First-principles data

We ran LDA on a two-dimensional structure of GeSb₂Se₄ (parallel-stacked bilayer with Se directly above non-interfacial Se) and found that its N(E) within ~0.2 eV of EF is 0.122 states/eV per atom.

We ran r²SCAN+D3(BJ) on a sheet of Al2GeI2 (two layers, parallel, I over I) and found that its N(E) within ~0.2 eV of EF is 0.185 states/eV per atom.

We ran LDA on a two-dimensional structure of SnSeTe (two monolayers stacked with a 180° twist, tellurium above selenium) and found that its N(E) within ~0.2 eV of EF is 0.405 states/eV per atom.

When a two-dimensional structure of Al₂CuS₄ (double layer, interlayer rotation 180°, S–S eclipsed across the interface) is calculated with LDA, the N(E) within ~0.2 eV of EF is 0.307 states/eV per atom.

When a two-dimensional structure of In₂Te₃ (diindium tritelluride) (double layer, interlayer rotation 180°, Te–Te eclipsed across the interface) is calculated with PBE+D3(BJ), the N(E) within ~0.2 eV of EF is 0.437 states/eV per atom and the bilayer binding energy is 0.219 J/m².

When a sheet of TaS2 (two layers, parallel, S over Ta) is calculated with LDA (VWN), the N(E) within ~0.2 eV of EF is 0.744 states/eV per atom.

When a sheet of CoO2 (two layers, parallel, O over Co) is calculated with PBE+D3(BJ), the N(E) within ~0.2 eV of EF is 0.747 states/eV per atom, the spin polarisation in the vicinity of the Fermi level is -78.15 %, the max. atomic spin moment ms is 0.748 μ_B and the bilayer binding energy is 0.284 J/m².

When a sheet of HfSTe (two layers, turned 180°, Te over S) is calculated with LDA, the N(E) within ~0.2 eV of EF is 0.236 states/eV per atom.